formula & symmetry & system & method & remark & surface energy [J/m2] \\
\hline
Pt2Mo-type VNi$_2$(010) & Immm & 8.8-Å-thick slab & r2SCAN & doubtful: it includes the strain energy of another functional's geometry & 3.18 \\
AgO$_4$I(100) & I$\bar{4}$2m & 10.4-Å-thick slab & r2SCAN & doubtful: it includes the strain energy of another functional's geometry & 0.18 \\